Within hybrid DFT (HSE06), Cu2NiSiO5 in C2/m, no. 12 is found to have a maximum phonon frequency ω_max at Γ (HSE06, no NAC) of 973 cm^-1, a HSE06 I_IR of the most intense line of 883 km/mol per formula unit, a summed intensity of all IR-active modes per unit volume with the HSE06 hybrid functional of 50.18 km/mol per Å³ and a HSE06 intensity of the strongest IR band as a share of the total IR intensity of 17 %. Within DFT (r2SCAN), a (111) slab of V5C2 in P-1, no. 2 is found to have an E_surf of 3.04 J/m2. CdAs2 (cadmium diarsenide) in P63/mmc, no. 194 was studied in hybrid DFT (HSE06), where its calculated band gap equals 0.00 eV. Experiment gives CdAs2 (I4122) a band gap of 1.0 eV (approximate value, crystalline). Within hybrid DFT (HSE06), Y2ZrO5 in C2/m, no. 12 is found to have a calculated smallest valence-to-conduction band separation at the same k-point of 5.20 eV. kagome metal CsTi3Bi5 was studied in Ziman's formula (on r2SCAN's electron-phonon coupling, with PBEsol's spin-orbit correction), where its temperature coefficient of the phonon-limited resistivity at 300 K equals 0.355 % per K. Within DFT (r2SCAN), Y3Pd2Si3 in Cmcm, no. 63 is found to have a formation energy per atom of -1.01 eV/atom. Fe3Al2Ge in P63/mmc was studied in DFT (r2SCAN), where its mean atomic volume equals 13.1 Å³/atom. Y6Pt2C in C2/m, no. 12 (temperature: 300) was studied in hybrid DFT (HSE06) (remark: without scattering by electrons or spins, k-mesh untested; metallic, and in good metals electrons carry most of the heat; the lattice part leaves out scattering by electrons, so may be too high), where its largest eigenvalue of the κ_l tensor at 300 K (HSE06 + BTE) equals 2.49 W/mK, its isotropic average of κ_l at 300 K in the absence of isotopic disorder (HSE06 Boltzmann transport calculation) equals 2.06 W/mK, its lattice thermal conductivity along the a axis at 300 K from the Boltzmann transport equation with HSE06 equals 1.94 W/mK, its lattice thermal conductivity along the b axis at 300 K from the Boltzmann transport equation with HSE06 equals 2.49 W/mK and its component of the lattice thermal conductivity tensor along c at 300 K (DFT-HSE06, BTE) equals 1.76 W/mK.